First-principles data

compound	symmetry	case	functional	result
Sr4Ag	Pm-3m	-	BEEF-vdW	DOS within ~0.4 eV of EF 1.062 states/eV per atom
AsNbO4	#2	neutral Nb_i center, 36-atom cell, chemical potentials of the pure elements	rVV10	defect formation enthalpy ΔHf -0.4 eV